Mg3Mo2O8(SeO3) in P-1 by HSE => theoretical E_g (direct) 4.08 eV, theoretical E_g^SOC 4.03 eV